DFT results

According to optB88-vdW//r2SCAN+rVV10, the reaction Mo(C6H6)* + H2 → Mo(H2)* + C6H6 (with the co-reactant's H-H bond parted) on amorphous Si3N4 with 4.3 NH2 and 4.3 NH per nm², carrying the product of Mo(C6H6)2 → Mo(C6H6)* + C6H6 (1.16 nm² cell) (remark: not checked against measurements; a higher saddle may lie on the way; a lower path may exist; a structure isn't fully relaxed; its edge-sharing tetrahedra may be unusually reactive; its electronic state is in doubt; one patch of a glass that a learned potential made; the precursor's own reaction is doubtful; the products lie above the transition state; the saddle may be that of another motion; the slab has a lower form) has a transition-state energy (relative to the separated reactants) of 1.85 eV.
At the rev-vdW-DF2//r2SCAN+rVV10 level, the reaction O-H* + RuCpEt(CO)2 → O-Ru(C5H5)(CO)2* + C2H6 (RuCpEt(CO)2 = dicarbonyl(cyclopentadienyl)(ethyl)ruthenium) at a full inhibitor layer of bis(dimethylamino)dimethylsilane (bound by SiMe2(NMe2)2 + H* → SiC4H12N* + C2H7N; 0.7 per nm²) on methylated amorphous SiO2 (a model of SiOCH), with 2.8 Si-CH3 and 1.4 OH per nm² (1.45 nm² cell) (remark: not checked against measurements; an unconfirmed saddle; one patch of a glass that a learned potential made; the slab may have a lower form) shows a transition-state energy (relative to the separated reactants) of 1.63 eV, an activation barrier (from the adsorbed state) of 2.23 eV and a shift of the transition-state energy by the inhibitor (inhibited less uninhibited surface, each at its best site) of 0.79 eV.
According to rev-vdW-DF2//r2SCAN+rVV10, the reaction Mo(NtBu)2(NMe2)2 → Mo(NtBu)(NMe2)2* + NtBu* (Mo(NtBu)2(NMe2)2 = bis(tert-butylimido)bis(dimethylamido)molybdenum) at a full inhibitor layer of trimethoxy(propyl)silane (bound by Si(nPr)(OMe)3 → SiC5H13O2* + CH2O* + ½ H2; 2.0 per nm²) on bare W(110) slab (in-plane cell area 1.48 nm²) (remark: not checked against measurements; from a constrained structure, not a true saddle; its electronic state is in doubt) has a transition-state energy (relative to the separated reactants) of 7.49 eV, an activation barrier (from the adsorbed state) of 8.25 eV and a shift of the transition-state energy by the inhibitor (inhibited less uninhibited surface, each at its best site) of 11.94 eV.
According to rev-vdW-DF2//r2SCAN+rVV10, the reaction MoO2Cl2 → MoO2Cl* + Cl* at a full inhibitor layer of acetic acid (bound by AcOH → C2H3O2* + ½ H2; 6.7 per nm²) on bare Cu(111) (1.48 nm² cell) (remark: not checked against measurements; from a constrained structure, not a true saddle; the inhibitors move aside, over an unknown barrier; the top may be a constrained point on the way into the layer) has a transition-state energy (relative to the separated reactants) of 0.23 eV and a shift of the transition-state energy by the inhibitor (inhibited less uninhibited surface, each at its best site) of 0.99 eV.
At the HSE06-D3(BJ)//r2SCAN+rVV10 level, the reaction Mo(C6H6)2 → Mo(C6H6)* + C6H6 at a full inhibitor layer of acetic acid (bound by AcOH + OH* → C2H3O2* + H2O; 5.4 per nm²) on non-crystalline Al₂O₃ with 7.2 surface OH groups per square nanometer (in-plane cell area 1.11 nm²) (remark: not checked against measurements; a structure isn't fully relaxed; from a constrained structure, not a true saddle; one patch of a glass that a learned potential made; the reference layer relaxed to a lower form; the slab has a lower form; the true top may be higher) shows a transition-state energy (relative to the separated reactants) of 3.69 eV and a shift of the transition-state energy by the inhibitor (inhibited less uninhibited surface, each at its best site) of 2.88 eV.
At the rev-vdW-DF2//r2SCAN+rVV10 level, the reaction [C4H9S]* + Hf(NMe2)4 → NMe2* + [C4H9S]Hf(NMe2)3 (Hf(NMe2)4 = tetrakis(dimethylamido)hafnium) at a full inhibitor layer of butanethiol (bound by BuSH + OH* → C4H9S* + H2O; 5.2 per nm²) on amorphous InGaZnO4 with 6.9 OH per nm² (1.16 nm² cell) (remark: not checked against measurements; a higher saddle may lie on the way; from a constrained structure, not a true saddle; one patch of a glass that a learned potential made; the slab has a lower form) shows a transition-state energy (relative to the separated reactants) of 1.85 eV and an activation barrier (from the adsorbed state) of 2.51 eV.
At the rev-vdW-DF2//r2SCAN+rVV10 level, the reaction [C4H10O3P]H* + Ru(EtCp)(dmpd) → [C4H10O3P]Ru(EtCp)* + Hdmpd (Ru(EtCp)(dmpd) = (2,4-dimethylpentadienyl)(ethylcyclopentadienyl)ruthenium) at a full inhibitor layer of butylphosphonic acid (bound by BuPO3H2 → PC4H10O3* + ½ H2; 5.7 per nm²) on bare Ru(0001) slab (in-plane cell area 1.57 nm²) (remark: not checked against measurements; from a constrained structure, not a true saddle; the reference layer relaxed to a lower form) shows a transition-state energy (relative to the separated reactants) of 6.86 eV and an activation barrier (from the adsorbed state) of 7.39 eV.
According to optB88-vdW//r2SCAN+rVV10, the reaction Ru(tmm)(CO)3 → C7H5O3Ru* + H* (by C-H scission; Ru(tmm)(CO)3 = tricarbonyl(trimethylenemethane)ruthenium) at a full inhibitor layer of pyridine (bound by pyridine → C5H4N* + ½ H2; 4.6 per nm²), less one molecule per cell, on bare Mo(110) slab (in-plane cell area 1.54 nm²) (remark: not checked against measurements; the inhibitors move aside, over an unknown barrier) has a transition-state energy (relative to the separated reactants) of 0.64 eV, an activation barrier (from the adsorbed state) of 1.28 eV, a shift of the transition-state energy by the inhibitor (inhibited less uninhibited surface, each at its best site) of 4.93 eV and a reaction energy (from the separated reactants to the adsorbed products) of -0.59 eV.
At the rev-vdW-DF2 on r2SCAN+rVV10 geometries level, the reaction Si-CH3 + HBr → Si-Br + CH4 of one molecule with one Si-CH3 bond in amorphous organosilicate dielectric (SiCOH) averaging 0.67 methyl groups per silicon atom (simulated as Si₂₇C₁₈O₄₅H₅₄) (scission of one 1.83 Å bond chosen for its low-lying transition state, with 3 O and 1 C around the attacked silicon and 3 H and 1 Si around the leaving carbon, whose other bonds lie 110°, 110° and 113° from it) (remark: barely checked against measurements; the glass is a bond-switching model; probably about 0.2 eV too low, to judge by coupled cluster on molecules) shows a transition-state energy (relative to the free gas and the empty glass) of 1.21 eV and an activation barrier (from the molecule's lowest state beside the bond) of 1.51 eV.
At the rev-vdW-DF2//r2SCAN+rVV10 level, the reaction O-[C3H9Si]* + MoO2Cl2 → O-MoO2Cl* + [C3H9Si]Cl at a full inhibitor layer of (dimethylamino)trimethylsilane (bound by SiMe3(NMe2) + H* → SiC3H9* + C2H7N; 3.0 per nm²) on hydroxylated m-ZrO₂(-111) with 4.5 bridging OH/nm² (in-plane cell area 1.33 nm²) (remark: not checked against measurements; the top may be a constrained point on the way into the layer) shows a transition-state energy (relative to the separated reactants) of 0.86 eV.
According to r2SCAN+rVV10, the reaction [C5H7O2]* + Ru(tmm)(CO)3 → [C5H7O2]Ru(tmm)(CO)2* + CO (Ru(tmm)(CO)3 = tricarbonyl(trimethylenemethane)ruthenium) at a full inhibitor layer of acetylacetone (enol) (bound by Hacac + OH* → C5H7O2* + H2O; 3.3 per nm²), less one molecule per cell, on non-crystalline HfO₂ with 6.7 surface OH groups per square nanometer (in-plane cell area 1.19 nm²) (remark: not checked against measurements; an unconfirmed saddle; one patch of a glass that a learned potential made) has a transition-state energy (relative to the separated reactants) of 1.64 eV and an activation barrier (from the adsorbed state) of 2.16 eV.
At the r2SCAN+rVV10 level, the reaction [C4H9O3P]H* + Hf(NMe2)4 → [C4H9O3P]Hf(NMe2)3* + HNMe2 (Hf(NMe2)4 = tetrakis(dimethylamido)hafnium) at a full inhibitor layer of butylphosphonic acid (bound by BuPO3H2 + OH* → PC4H10O3* + H2O; 5.6 per nm²) on Cu₂O(100) with a bridging OH density of 5.6 nm⁻², as a model of the native oxide on Cu (in-plane cell area 1.43 nm²) (remark: not checked against measurements; from a constrained structure, not a true saddle) shows a transition-state energy (relative to the separated reactants) of 4.68 eV and an activation barrier (from the adsorbed state) of 5.24 eV.
According to r2SCAN on r2SCAN+rVV10 geometries, the reaction Si-O + HCl → Si-Cl + H-O of one molecule with one Si-O bond in P-doped silica glass (PSG, atomic P/Si = 1/8, Si₃₂P₄O₇₄ supercell) (single reaction site picked for a low TS: breaking bond 1.63 Å, first shell of attacked Si 4 O, first shell of leaving O 2 Si, angle at leaving atom 127°) (remark: barely checked against measurements; the glass is a bond-switching model; probably about 0.2 eV too low, to judge by coupled cluster on molecules) has a transition-state energy (relative to the free gas and the empty glass) of 0.85 eV and an activation barrier (from the molecule's lowest state beside the bond) of 0.96 eV.
At the rev-vdW-DF2//r2SCAN+rVV10 level, the reaction [C4H9S]* + MoOCl4 → Cl* + [C4H9S]MoOCl3 at a full inhibitor layer of butanethiol (bound by BuSH → C4H9S* + ½ H2; 5.6 per nm²) on bare TiN(100) (1.78 nm² cell) (remark: not checked against measurements; from a constrained structure, not a true saddle; the products lie above the transition state; the reference layer relaxed to a lower form; the top may be a constrained point on the way into the layer) shows a transition-state energy (relative to the separated reactants) of 1.26 eV.